Relaxed structures from a DFT study of these cases:
- N on O's site with added H near the interface of amorphous Al2O3 on β-Ga2O3(-201)
- N on O's site near the interface of amorphous Al2O3 on β-Ga2O3(-201)

They can include metastable forms and reference structures, such as a clean host or a free molecule. Learned potentials proposed many of the starting structures, and made any amorphous part.

A periodic cell (Al48Ga60HNO161, charge +1, net moment 1 μB), relaxed in r2SCAN:
271
Lattice="10.5862 0 0 0.3246 10.5813 0 0 0 25.3893" pbc="T T T"
Al 0.461 9.937 0.023
Ga 5.972 8.68 0.121
Ga 3.68 6.658 0.205
Ga 9.88 2.26 0.338
Ga 7.831 0.143 0.415
Ga 1.69 4.237 0.435
O 3.376 4.858 0.827
O 5.447 6.943 0.791
O 7.602 9.08 1.046
O 0.983 2.678 1.094
O 0.397 5.519 1.072
O 4.764 9.947 1.107
O 9.593 0.47 1.181
O 3.879 1.909 1.237
O 6.208 4.017 1.155
O 8.388 6.135 1.159
O 6.65 1.428 1.267
O 2.616 7.687 1.286
O 10.49 8.492 1.312
O 1.851 10.429 1.317
O 8.822 3.381 1.42
Ga 6.46 5.881 2.012
Ga 4.341 3.758 2.079
Ga 2.081 1.6 2.224
Ga 1.042 7.179 2.231
Ga 8.694 8.024 2.179
Ga 3.218 9.272 2.156
Ga 5.075 0.786 2.406
Ga 7.268 2.897 2.469
Ga 9.385 4.948 2.465
Ga 10.847 10.11 2.624
O 4.946 5.302 3.132
O 2.771 3.202 3.173
O 7.128 7.354 3.16
O 3.323 0.381 3.299
O 5.504 2.523 3.329
O 9.897 6.716 3.256
O 7.668 4.638 3.351
O 2.072 6.033 3.433
O 4.283 8.193 3.434
O 1.497 8.829 3.404
O 0.632 1.075 3.495
O 9.267 9.443 3.464
O 6.451 10.256 3.52
O 8.315 1.768 3.602
O 10.522 3.943 3.574
Ga 3.789 6.491 3.942
Ga 5.992 8.529 4.005
Ga 7.795 0.098 4.144
Ga 10.003 2.273 4.11
Ga 1.665 4.356 4.061
Ga 3.213 0.515 5.145
Ga 9.757 6.884 5.119
Ga 5.377 2.654 5.178
Ga 7.555 4.78 5.19
Ga 1.399 8.937 5.233
O 4.902 0.969 5.735
O 9.257 5.215 5.733
O 7.068 3.096 5.753
O 0.849 7.275 5.75
O 3.057 9.453 5.793
O 4.226 3.841 5.944
O 1.495 4.481 5.933
O 6.41 5.97 5.943
O 3.668 6.607 5.862
O 8.615 8.057 5.947
O 5.868 8.713 5.898
O 7.695 0.265 5.992
O 2.08 1.701 5.979
O 9.869 2.398 5.973
O 10.818 10.151 5.987
Ga 0.498 1.145 6.904
Ga 4.858 5.385 6.936
Ga 1.906 6.224 6.946
Ga 4.12 8.338 6.92
Ga 8.104 2.036 6.981
Ga 2.688 3.255 6.971
Ga 10.286 4.151 6.964
Ga 7.06 7.491 6.955
Ga 9.244 9.577 6.973
Ga 6.272 10.483 6.966
O 9.338 0.769 7.965
O 6.573 1.449 8.031
O 0.911 2.898 7.979
O 8.735 3.561 8.027
O 3.109 5.023 7.985
O 0.359 5.646 8.016
O 5.285 7.125 7.974
O 2.546 7.778 7.955
O 7.469 9.237 7.987
O 4.727 9.881 7.979
O 3.724 2.185 8.213
O 5.896 4.328 8.205
O 8.095 6.432 8.21
O 10.29 8.52 8.22
O 1.497 0.123 8.342
Ga 3.295 0.494 8.779
Ga 5.404 2.659 8.78
Ga 7.578 4.776 8.796
Ga 9.787 6.845 8.795
Ga 1.402 8.916 8.788
H 0.867 0.813 9.419
Ga 9.119 0.89 9.787
Ga 0.771 3.16 9.81
Ga 5.167 7.261 9.84
Ga 2.986 5.172 9.853
Ga 7.333 9.366 9.85
O 0.384 1.298 10.221
O 2.476 3.484 10.384
O 4.671 5.597 10.435
O 6.856 7.691 10.416
O 9.046 9.79 10.384
O 3.11 0.633 10.635
O 5.272 2.788 10.644
O 10.209 4.277 10.634
O 1.822 6.358 10.649
O 3.997 8.447 10.615
O 1.269 9.107 10.643
O 6.161 10.569 10.596
N 8.056 2.119 10.677
O 7.456 4.921 10.663
O 9.67 7.003 10.661
Ga 3.521 2.428 11.649
Ga 4.65 9.975 11.633
Ga 1.399 0.239 11.725
Ga 6.437 1.532 11.655
Ga 8.646 3.719 11.689
Ga 5.688 4.547 11.723
Ga 0.261 5.797 11.7
Ga 7.876 6.653 11.708
Ga 2.463 7.864 11.672
Ga 10.081 8.741 11.661
O 1.955 1.833 12.599
O 10.69 10.324 12.587
O 4.719 1.181 12.709
O 4.108 3.965 12.656
O 6.319 6.087 12.704
O 8.527 8.191 12.659
O 2.889 9.601 12.701
O 7.519 0.453 12.824
O 9.73 2.563 12.773
O 6.904 3.336 12.759
O 1.296 4.693 12.844
O 9.111 5.426 12.77
O 0.687 7.554 12.789
O 5.687 8.916 12.834
O 3.463 6.849 12.951
Ga 9.206 0.915 13.367
Ga 0.81 3.024 13.398
Ga 7.368 9.36 13.429
Ga 2.962 5.158 13.471
Ga 5.158 7.28 13.482
Al 4.665 1.221 14.523
Al 2.807 9.724 14.481
Al 6.874 3.398 14.555
Al 9.129 5.506 14.605
Al 0.565 7.648 14.617
O 4.464 10.159 14.944
O 6.293 1.766 14.994
O 1.3 0.259 15.128
O 8.549 3.877 15.058
O 0.183 5.977 15.11
O 9.082 0.99 15.189
O 0.728 2.925 15.215
O 5.653 4.549 15.218
O 2.168 8.232 15.181
O 3.516 2.32 15.346
O 2.87 5.055 15.273
O 8.002 6.688 15.313
O 5.325 7.386 15.321
O 7.264 9.501 15.262
O 9.983 8.765 15.396
Al 6.425 6.088 15.94
Al 1.848 1.723 16.012
Al 7.294 0.688 16.129
Al 4.056 3.903 16.108
Al 9.633 2.745 16.219
Al 5.561 9.064 16.177
Al 10.489 10.361 16.188
Al 8.457 8.299 16.433
Al 1.353 5.161 16.456
Al 2.337 8.312 16.997
O 5.643 0.139 17.064
O 0.109 1.386 17.119
O 7.963 2.274 17.052
O 10.471 4.18 17.186
O 8.721 10.212 17.239
O 1.49 6.784 17.348
O 6.744 8.081 17.339
O 3.947 9.06 17.261
O 2.643 4.171 17.433
O 6.931 5.247 17.398
O 1.037 9.474 17.449
O 2.603 1.046 17.545
O 5.089 3.512 17.666
O 9.304 7.19 17.703
Al 4.091 0.152 17.924
Al 6.969 3.403 18.098
Al 1.076 0.441 18.292
Al 8.211 5.935 18.371
Al 3.806 4.11 18.729
Al 0.317 7.41 18.697
Al 7.787 0.527 18.834
Al 10.213 4.095 18.923
O 8.461 4.245 18.99
Al 6.622 8.261 19.119
O 6.623 1.906 19.167
O 10.696 5.739 19.558
O 2.104 7.906 19.608
O 4.366 0.439 19.671
O 4.17 5.558 19.66
O 7.479 6.798 19.725
O 4.919 8.334 19.714
O 7.541 9.622 19.712
O 9.143 0.68 19.893
O 0.464 2.861 19.855
O 10.297 8.579 19.923
O 1.167 0.168 19.958
O 3.485 2.931 20.003
Al 3.603 7.171 20.116
Al 5.213 2.059 20.281
Al 1.938 3.059 20.822
Al 1.23 9.099 20.848
Al 4.409 9.707 20.798
Al 10.527 1.267 20.906
Al 9.055 9.594 20.872
O 5.813 3.714 20.966
Al 5.027 5.293 21.338
Al 0.324 5.812 21.308
Al 7.984 6.486 21.399
O 1.661 4.65 21.67
O 9.24 5.231 21.843
O 4.083 6.855 21.803
O 2.91 9.417 21.768
O 8.644 8.024 21.926
O 10.599 10.231 21.924
O 5.397 1.468 21.979
O 1.569 1.815 21.957
O 0.908 7.317 21.997
O 6.405 6.232 22.079
O 5.537 9.31 22.09
O 9.494 2.203 22.239
O 8.141 10.539 22.323
Al 6.157 0.061 22.749
Al 5.606 3.13 22.76
O 4.289 4.402 22.766
Al 5.481 7.633 22.827
Al 8.89 3.729 22.897
Al 9.259 0.64 23.214
Al 2.648 4.752 23.168
O 7.192 3.699 23.49
Al 3.102 9.402 23.557
Al 1.737 1.712 23.678
Al 0.979 7.365 23.73
Al 8.624 8.287 23.673
O 6.917 7.957 23.997
O 3.053 0.522 24.104
O 2.061 3.399 24.153
O 2.189 6.122 24.219
O 9.866 7.038 24.239
O 4.264 8.147 24.193
O 1.525 8.945 24.265
O 0.236 1.023 24.363
O 5.268 2.415 24.409
O 9.753 4.135 24.416
O 9.409 9.724 24.409
O 6.198 10.493 24.507
O 8.257 1.67 24.682
Al 4.487 0.97 25.14
Al 6.818 2.878 25.138
Al 9.582 5.655 25.291

A periodic cell (Al48Ga60HNO161, charge +1, net moment 1 μB), relaxed in r2SCAN:
271
Lattice="10.5862 0 0 0.3246 10.5813 0 0 0 25.3893" pbc="T T T"
Al 0.46 9.936 0.022
Ga 5.972 8.679 0.121
Ga 3.68 6.658 0.206
Ga 9.88 2.256 0.34
Ga 7.827 0.141 0.411
Ga 1.69 4.235 0.434
O 3.375 4.858 0.829
O 5.447 6.942 0.791
O 7.6 9.079 1.046
O 0.982 2.676 1.093
O 0.396 5.516 1.076
O 4.763 9.948 1.102
O 9.59 0.467 1.181
O 3.879 1.909 1.234
O 6.208 4.019 1.155
O 8.39 6.136 1.163
O 6.652 1.429 1.268
O 2.614 7.684 1.286
O 10.487 8.488 1.314
O 1.848 10.426 1.315
O 8.82 3.384 1.414
Ga 6.46 5.882 2.013
Ga 4.342 3.758 2.077
Ga 2.078 1.597 2.223
Ga 1.042 7.177 2.233
Ga 8.693 8.02 2.178
Ga 3.217 9.271 2.153
Ga 5.069 0.789 2.403
Ga 7.271 2.898 2.469
Ga 9.389 4.941 2.468
Ga 10.844 10.106 2.623
O 4.946 5.301 3.132
O 2.772 3.201 3.17
O 7.128 7.354 3.163
O 3.318 0.382 3.293
O 5.506 2.524 3.327
O 9.899 6.709 3.262
O 7.671 4.638 3.353
O 2.068 6.034 3.444
O 4.285 8.188 3.423
O 1.492 8.823 3.404
O 0.632 1.068 3.495
O 9.262 9.441 3.465
O 6.444 10.257 3.513
O 8.323 1.775 3.602
O 10.523 3.933 3.58
Ga 3.789 6.49 3.942
Ga 5.989 8.53 4.003
Ga 7.788 0.106 4.121
Ga 10.013 2.264 4.135
Ga 1.667 4.35 4.063
Ga 3.197 0.524 5.141
Ga 9.767 6.868 5.122
Ga 5.372 2.658 5.175
Ga 7.56 4.774 5.192
Ga 1.404 8.942 5.233
O 4.893 0.972 5.722
O 9.261 5.205 5.745
O 7.066 3.093 5.752
O 0.838 7.293 5.781
O 3.077 9.438 5.76
O 4.222 3.845 5.939
O 1.495 4.486 5.934
O 6.416 5.965 5.948
O 3.67 6.608 5.862
O 5.874 8.712 5.895
O 7.685 0.265 5.974
O 2.067 1.714 5.963
O 9.871 2.387 5.992
O 8.629 8.042 5.964
O 10.814 10.145 5.988
Ga 4.856 5.382 6.935
Ga 1.92 6.218 6.936
Ga 4.116 8.351 6.929
Ga 9.23 9.598 6.911
Ga 6.254 10.491 6.95
Ga 0.521 1.129 6.971
Ga 8.104 2.035 6.98
Ga 2.684 3.251 6.971
Ga 10.295 4.132 6.978
Ga 7.058 7.486 6.954
O 9.331 0.762 7.964
O 6.565 1.446 8.02
O 0.917 2.898 7.992
O 8.732 3.553 8.038
O 3.112 5.022 7.985
O 0.366 5.656 8.003
O 5.286 7.128 7.973
O 2.537 7.766 7.955
O 7.469 9.242 7.973
O 4.736 9.887 7.99
O 1.553 0.052 8.218
O 3.723 2.187 8.204
O 5.892 4.324 8.205
O 8.099 6.43 8.22
O 10.224 8.578 8.346
Ga 3.251 0.503 8.764
Ga 5.397 2.652 8.781
Ga 7.572 4.77 8.795
Ga 9.796 6.801 8.81
Ga 1.436 8.946 8.787
H 9.568 9.243 9.438
Ga 9.224 0.997 9.784
Ga 5.159 7.255 9.839
Ga 7.238 9.393 9.808
Ga 0.793 3.067 9.852
Ga 2.979 5.164 9.853
O 9.095 9.744 10.229
O 0.331 1.357 10.376
O 2.491 3.482 10.398
O 4.667 5.596 10.435
O 6.854 7.708 10.402
O 5.831 0.008 10.613
O 3.116 0.642 10.625
O 5.276 2.796 10.646
O 10.225 4.274 10.617
O 3.995 8.453 10.603
O 1.246 9.084 10.643
N 8.042 2.11 10.676
O 7.462 4.928 10.662
O 1.826 6.356 10.661
O 9.68 7.011 10.672
Ga 1.355 0.29 11.622
Ga 4.619 9.991 11.64
Ga 6.434 1.557 11.674
Ga 3.519 2.431 11.66
Ga 8.665 3.715 11.673
Ga 5.688 4.55 11.723
Ga 0.272 5.762 11.69
Ga 7.878 6.653 11.698
Ga 2.474 7.872 11.669
Ga 10.136 8.69 11.769
O 1.975 1.818 12.628
O 8.512 8.213 12.629
O 10.676 10.31 12.586
O 4.726 1.185 12.713
O 4.117 3.969 12.666
O 6.32 6.098 12.694
O 2.864 9.614 12.671
O 7.54 0.437 12.781
O 9.712 2.587 12.817
O 6.904 3.338 12.758
O 9.115 5.434 12.767
O 0.698 7.53 12.825
O 5.677 8.921 12.824
O 1.3 4.683 12.854
O 3.464 6.851 12.951
Ga 9.211 0.92 13.366
Ga 0.819 3.008 13.4
Ga 7.352 9.372 13.425
Ga 2.964 5.159 13.474
Ga 5.157 7.286 13.481
Al 4.66 1.222 14.528
Al 2.788 9.738 14.45
Al 6.875 3.4 14.554
Al 9.13 5.504 14.603
Al 0.577 7.633 14.653
O 4.447 10.16 14.933
O 6.297 1.762 14.982
O 1.285 0.26 15.131
O 8.544 3.882 15.068
O 0.183 5.965 15.122
O 9.076 0.985 15.188
O 0.73 2.927 15.222
O 5.655 4.55 15.218
O 2.176 8.242 15.18
O 2.873 5.06 15.277
O 8.004 6.692 15.306
O 5.327 7.389 15.318
O 7.26 9.505 15.255
O 3.517 2.321 15.354
O 9.985 8.76 15.399
Al 6.428 6.09 15.938
Al 1.847 1.723 16.014
Al 7.295 0.69 16.126
Al 4.057 3.907 16.11
Al 9.634 2.747 16.222
Al 5.554 9.067 16.174
Al 10.492 10.362 16.184
Al 8.456 8.301 16.436
Al 1.353 5.154 16.461
Al 2.344 8.319 16.995
O 5.636 0.146 17.052
O 0.102 1.385 17.122
O 7.961 2.273 17.051
O 10.472 4.178 17.193
O 8.716 10.209 17.237
O 1.491 6.789 17.34
O 6.743 8.086 17.336
O 3.952 9.063 17.264
O 2.644 4.173 17.437
O 6.934 5.25 17.396
O 2.599 1.045 17.546
O 1.037 9.473 17.45
O 5.091 3.515 17.667
O 9.305 7.191 17.702
Al 4.09 0.156 17.923
Al 6.97 3.404 18.098
Al 1.071 0.441 18.293
Al 8.214 5.935 18.371
Al 3.808 4.11 18.732
Al 0.319 7.413 18.694
Al 7.789 0.528 18.832
Al 10.212 4.094 18.927
O 8.46 4.245 18.992
Al 6.622 8.262 19.117
O 6.623 1.905 19.166
O 10.697 5.74 19.557
O 2.104 7.905 19.608
O 4.368 0.44 19.67
O 4.172 5.558 19.662
O 7.48 6.799 19.723
O 4.92 8.334 19.715
O 7.541 9.623 19.71
O 9.145 0.68 19.892
O 0.465 2.861 19.858
O 10.298 8.579 19.923
O 1.168 0.167 19.959
O 3.486 2.93 20.005
Al 3.604 7.171 20.118
Al 5.214 2.059 20.282
Al 1.939 3.058 20.823
Al 1.23 9.098 20.848
Al 4.41 9.707 20.798
Al 10.528 1.267 20.907
Al 9.055 9.594 20.871
O 5.814 3.714 20.967
Al 5.029 5.293 21.339
Al 0.326 5.813 21.306
Al 7.985 6.487 21.398
O 1.663 4.65 21.67
O 9.241 5.231 21.84
O 4.083 6.854 21.805
O 2.911 9.416 21.768
O 8.644 8.024 21.926
O 10.599 10.231 21.925
O 5.398 1.468 21.979
O 1.57 1.814 21.958
O 0.909 7.318 21.997
O 6.406 6.232 22.079
O 5.538 9.31 22.091
O 9.495 2.203 22.239
O 8.142 10.54 22.321
Al 6.158 0.061 22.748
Al 5.608 3.131 22.76
O 4.29 4.402 22.767
Al 5.481 7.633 22.827
Al 8.893 3.73 22.897
Al 9.259 0.64 23.213
Al 2.649 4.751 23.169
O 7.194 3.7 23.49
Al 3.102 9.401 23.557
Al 1.738 1.711 23.679
Al 0.979 7.364 23.73
Al 8.624 8.285 23.674
O 6.917 7.956 23.997
O 3.054 0.521 24.103
O 2.063 3.398 24.154
O 2.188 6.121 24.219
O 9.866 7.036 24.24
O 4.265 8.146 24.194
O 1.524 8.944 24.265
O 0.237 1.022 24.363
O 5.271 2.415 24.409
O 9.755 4.137 24.414
O 9.408 9.723 24.408
O 6.203 10.494 24.507
O 8.258 1.669 24.681
Al 4.488 0.969 25.138
Al 6.821 2.88 25.139
Al 9.582 5.654 25.293

A periodic cell (Al48Ga60HNO161), relaxed in r2SCAN:
271
Lattice="10.5862 0 0 0.3246 10.5813 0 0 0 25.3893" pbc="T T T"
Al 0.465 9.926 0.03
Ga 5.971 8.674 0.127
Ga 3.683 6.648 0.221
Ga 7.831 0.138 0.422
Ga 9.88 2.247 0.351
Ga 1.694 4.227 0.448
O 3.384 4.846 0.819
O 5.453 6.932 0.783
O 7.611 9.066 1.029
O 0.988 2.661 1.081
O 0.406 5.508 1.07
O 4.767 9.944 1.1
O 9.594 0.461 1.177
O 3.885 1.903 1.236
O 6.206 4.012 1.16
O 8.393 6.127 1.161
O 6.654 1.428 1.259
O 2.613 7.686 1.278
O 10.494 8.484 1.304
O 1.853 10.42 1.307
O 8.81 3.382 1.401
Ga 6.46 5.874 2.025
Ga 4.346 3.752 2.089
Ga 2.082 1.59 2.227
Ga 1.045 7.177 2.243
Ga 8.696 8.014 2.183
Ga 3.217 9.266 2.166
Ga 5.071 0.783 2.421
Ga 7.272 2.891 2.485
Ga 9.382 4.939 2.482
Ga 10.848 10.101 2.628
O 4.942 5.3 3.128
O 2.767 3.201 3.158
O 7.126 7.351 3.152
O 3.318 0.373 3.291
O 5.507 2.516 3.332
O 9.902 6.71 3.253
O 7.668 4.63 3.358
O 2.081 6.02 3.421
O 4.296 8.175 3.411
O 1.498 8.822 3.401
O 9.264 9.434 3.449
O 0.635 1.066 3.48
O 6.463 10.241 3.498
O 8.335 1.751 3.583
O 10.53 3.915 3.556
Ga 3.79 6.487 3.961
Ga 5.993 8.524 4.017
Ga 10.016 2.253 4.144
Ga 1.665 4.349 4.067
Ga 7.8 0.09 4.151
Ga 3.188 0.517 5.15
Ga 9.76 6.884 5.127
Ga 5.382 2.64 5.196
Ga 7.566 4.762 5.214
Ga 1.391 8.946 5.244
O 4.894 0.946 5.694
O 7.083 3.07 5.737
O 9.277 5.205 5.704
O 0.86 7.27 5.731
O 3.078 9.422 5.74
O 4.23 3.838 5.939
O 1.502 4.485 5.928
O 6.413 5.962 5.938
O 3.673 6.601 5.865
O 8.613 8.05 5.946
O 5.869 8.701 5.897
O 7.689 0.247 5.985
O 2.059 1.714 5.952
O 9.878 2.384 5.984
O 10.8 10.158 5.961
Ga 4.861 5.38 6.945
Ga 4.105 8.347 6.941
Ga 0.499 1.129 6.979
Ga 8.112 2.019 7.019
Ga 2.679 3.248 6.97
Ga 10.297 4.143 6.968
Ga 1.908 6.229 6.954
Ga 7.064 7.477 6.965
Ga 9.241 9.59 6.98
Ga 6.255 10.471 6.954
O 9.331 0.757 7.982
O 6.522 1.438 7.96
O 0.92 2.9 7.982
O 8.74 3.587 7.968
O 3.114 5.022 7.986
O 0.358 5.657 7.994
O 5.284 7.123 7.978
O 2.533 7.776 7.955
O 7.466 9.221 7.982
O 4.72 9.886 7.974
O 1.552 0.057 8.196
O 3.722 2.189 8.194
O 5.905 4.329 8.206
O 8.087 6.405 8.219
O 10.273 8.517 8.212
Ga 3.244 0.506 8.749
Ga 5.41 2.655 8.761
Ga 7.593 4.73 8.83
Ga 9.781 6.839 8.781
Ga 1.383 8.961 8.758
Ga 0.772 3.046 9.84
Ga 5.177 7.255 9.845
Ga 7.369 9.352 9.839
Ga 9.164 0.95 9.857
Ga 2.976 5.157 9.855
O 0.325 1.347 10.383
O 2.465 3.483 10.406
O 6.86 7.695 10.436
O 9.041 9.81 10.431
N 7.984 2.169 10.529
O 4.661 5.599 10.452
O 3.122 0.639 10.612
O 5.201 2.808 10.621
O 10.219 4.261 10.617
O 9.673 7.003 10.648
O 4.011 8.441 10.627
O 1.264 9.096 10.62
O 6.178 10.534 10.605
O 7.452 4.955 10.685
O 1.824 6.347 10.661
Ga 6.47 1.572 11.423
Ga 1.364 0.291 11.59
Ga 3.518 2.431 11.643
Ga 8.645 3.599 11.574
Ga 10.101 8.731 11.623
Ga 4.637 9.991 11.624
Ga 5.694 4.551 11.729
Ga 0.246 5.766 11.676
Ga 7.892 6.621 11.7
Ga 2.453 7.877 11.651
O 1.99 1.813 12.645
O 10.709 10.284 12.615
O 4.741 1.175 12.684
O 4.114 3.966 12.682
O 6.318 6.094 12.736
O 8.543 8.186 12.656
O 2.87 9.626 12.66
O 6.892 3.349 12.755
O 9.128 5.456 12.768
O 0.685 7.56 12.78
O 9.716 2.617 12.863
O 1.292 4.706 12.861
O 5.675 8.926 12.86
O 7.464 0.493 12.983
O 3.442 6.868 12.964
Ga 9.307 0.926 13.353
Ga 0.835 3.026 13.386
Ga 2.959 5.167 13.459
Ga 5.136 7.28 13.475
Ga 7.364 9.255 13.46
H 6.995 1.016 13.722
Al 2.771 9.754 14.425
Al 4.62 1.231 14.476
Al 6.884 3.44 14.525
Al 9.137 5.528 14.576
Al 0.554 7.666 14.589
O 6.329 1.723 14.894
O 4.428 10.178 14.936
O 1.279 0.275 15.14
O 8.541 3.913 15.073
O 10.768 6.003 15.12
O 9.075 0.991 15.181
O 0.74 2.944 15.222
O 5.656 4.542 15.237
O 2.151 8.264 15.162
O 2.873 5.072 15.272
O 8.004 6.707 15.319
O 5.323 7.394 15.326
O 7.257 9.506 15.276
O 3.53 2.331 15.359
O 9.974 8.777 15.406
Al 6.427 6.095 15.936
Al 1.846 1.74 16.012
Al 4.049 3.923 16.109
Al 7.292 0.693 16.168
Al 9.633 2.771 16.201
Al 5.543 9.073 16.173
Al 10.497 10.377 16.177
Al 1.351 5.181 16.442
Al 8.457 8.298 16.442
O 5.626 0.172 17.042
O 7.93 2.3 17.012
Al 2.33 8.336 16.967
O 0.087 1.402 17.127
O 10.473 4.197 17.187
O 1.501 6.803 17.348
O 6.74 8.104 17.349
O 3.942 9.077 17.261
O 8.707 10.231 17.262
O 2.644 4.187 17.435
O 6.923 5.267 17.407
O 1.033 9.489 17.452
O 2.59 1.065 17.55
O 5.088 3.514 17.673
O 9.306 7.198 17.713
Al 4.079 0.17 17.915
Al 6.965 3.414 18.091
Al 1.06 0.457 18.296
Al 8.216 5.939 18.373
Al 3.804 4.113 18.732
Al 0.329 7.417 18.702
Al 7.789 0.516 18.863
Al 10.22 4.098 18.921
O 8.464 4.243 18.98
Al 6.621 8.26 19.127
O 6.633 1.905 19.164
O 10.7 5.741 19.561
O 2.099 7.902 19.628
O 4.371 0.442 19.663
O 4.171 5.558 19.666
O 7.483 6.798 19.731
O 4.916 8.334 19.714
O 7.54 9.618 19.732
O 9.15 0.68 19.905
O 0.469 2.864 19.856
O 10.299 8.581 19.93
O 1.17 0.17 19.96
O 3.486 2.932 20.005
Al 3.602 7.171 20.123
Al 5.219 2.062 20.28
Al 1.94 3.059 20.827
Al 4.413 9.71 20.797
Al 10.533 1.266 20.919
Al 1.233 9.1 20.856
Al 9.061 9.589 20.891
O 5.818 3.713 20.966
Al 5.03 5.291 21.343
Al 0.326 5.811 21.312
Al 7.988 6.486 21.406
O 1.666 4.65 21.674
O 9.241 5.227 21.839
O 4.087 6.853 21.806
O 2.917 9.42 21.77
O 8.648 8.021 21.938
O 10.606 10.229 21.93
O 5.402 1.465 21.974
O 1.572 1.815 21.962
O 0.906 7.315 22.004
O 6.406 6.23 22.08
O 5.548 9.308 22.082
O 9.499 2.201 22.241
O 8.147 10.545 22.321
Al 6.163 0.059 22.75
Al 5.612 3.125 22.767
O 4.291 4.395 22.764
Al 5.483 7.635 22.832
Al 8.894 3.725 22.903
Al 9.261 0.639 23.226
Al 2.652 4.749 23.176
O 7.196 3.694 23.494
Al 3.105 9.401 23.563
Al 1.741 1.709 23.688
Al 0.982 7.359 23.739
Al 8.628 8.274 23.691
O 6.917 7.951 23.996
O 3.059 0.522 24.103
O 2.065 3.396 24.155
O 2.199 6.123 24.216
O 9.869 7.025 24.244
O 4.27 8.151 24.189
O 1.527 8.943 24.261
O 0.239 1.016 24.361
O 5.277 2.407 24.41
O 9.761 4.135 24.409
O 9.415 9.715 24.405
O 6.203 10.487 24.503
O 8.263 1.659 24.676
Al 4.495 0.96 25.15
Al 6.824 2.871 25.155
Al 9.588 5.642 25.303
